According to PBEsol on r2SCAN geometries, vacancy-mediated migration of Mn in cubic Mo3Al (Pm-3n, cubic) (substitutional on the Mo site, paired with V_Mo) has a magnetic moment of Mn at the transition state of 1.44 Bohr magnetons.
According to optB86b-vdW on r2SCAN geometries, Mn_Mo in cubic Mo3Si (Pm-3n, cubic) has a μ(Mn) of 1.10 Bohr magnetons.
At the r2SCAN level, the Mn-F pair (Mn on Cu's site and interstitial F) in tetragonal CuAl2 (I4/mcm, tetragonal) (θ-type cell of 96 sites, r = 4.59 Å, zero common host neighbours, 2 Al around F) (remark: the functionals find different magnetic states) shows a μ(Mn) of 2.79 Bohr magnetons and a μ(F) of 0.00 Bohr magnetons.